formula	symmetry	method	largest long-lived d-shell local moment in the paramagnetic state [μB]	largest instantaneous d-shell moment m$_{inst}$ [μB]	quasiparticle mass enhancement 1/Z
Mn$_2$IrN	P$\bar{6}$m2	PBEsol+DMFT	0.683	2.143	1.685